Calculated properties

Within AFQMC on the volume (against r²SCAN+rVV10), cubic Na$_3$Sb (Fm$\bar{3}$m, cubic) is found to have a volume correction ΔV/V from AFQMC of 0.5 %.

Within AFQMC on the volume (against r²SCAN+rVV10), B1 RbBr is found to have a volume correction ΔV/V from AFQMC of -0.8 %.

K$_2$NaAlAs$_2$ (Ibam, orthorhombic) was studied in AFQMC on the volume (against r²SCAN+rVV10), where its volume correction ΔV/V from AFQMC equals 1.3 %.

Within AFQMC on the volume (against r²SCAN+rVV10), Rb$_3$OBr (Pm$\bar{3}$m, cubic) is found to have a volume correction ΔV/V from AFQMC of 1.6 %.

Within AFQMC on the volume (against r²SCAN), KBa2IO6 (Fm-3m) is found to have a volume correction ΔV/V from AFQMC of -1.8 %.

KNa$_2$Sb (Fm$\bar{3}$m, cubic) was studied in AFQMC on the volume (against r²SCAN+rVV10), where its volume correction ΔV/V from AFQMC equals 0.7 %.

chalcopyrite NaPN2 (I-42d) was studied in AFQMC on the volume (against r²SCAN), where its volume correction ΔV/V from AFQMC equals -0.5 %.

Within AFQMC on the volume (against r²SCAN), double perovskite Ba$_2$CaTeO$_6$ is found to have a volume correction ΔV/V from AFQMC of -0.9 %.

Within AFQMC on the volume (against r²SCAN), monoclinic GaAlO$_3$ is found to have a volume correction ΔV/V from AFQMC of 0.6 %.